{"compound": "ordered Si0.5Ge0.5SbSe3", "space_group": "R3, No. 146", "method": "HSE06+D3(BJ)", "m_e* [mₑ]": 0.14}
{"compound": "Sr3ZnTaNbO9", "space_group": "P3m1, No. 156", "method": "DFT (PBEsol)", "m_e* [mₑ]": 0.78}
{"compound": "ordered HfS0.5Se1.5", "space_group": "P2_1/m, No. 11", "method": "DFT (LDA)", "remark": "doubtful", "m_e* [mₑ]": 0.47}
{"compound": "Ba3CaS4", "space_group": "Cmmm", "method": "WC", "remark": "doubtful", "m_e* [mₑ]": 0.44}
{"compound": "AlGaSiO5", "space_group": "Cmc2_1, No. 36", "method": "DFT (r2SCAN)", "m_e* [mₑ]": 0.42}
{"compound": "InSbTe3", "space_group": "Pnma, No. 62", "system": "atomically thin sheet, 3 ML", "method": "HISS", "m_e* [mₑ]": 0.34}
{"compound": "ordered In0.5Al0.5Se", "space_group": "P-1, No. 2", "method": "TM", "m_e* [mₑ]": 0.27}
{"compound": "KLiPdCl6", "space_group": "P312, No. 149", "method": "HLE16", "remark": "doubtful", "m_e* [mₑ]": 8.76}